{"compound": "[Zn(C10H8N2)(H2O)4]²⁺(aq)", "system": "octahedral, singlet, ligand bound by 2 ring N; ligand, in any protonation state: 2,2′-bipyridine", "method": "ωB97M-V/SMD//B3LYP-D4 with no outer waters", "energy of the highest occupied molecular orbital [eV]": -9.294, "E(LUMO) (may correspond to a diffuse state) [eV]": -0.314, "gas-to-solution transfer energy (continuum solvent model) [kJ/mol]": -767.3, "dipole moment about the center of mass [D]": 12.32}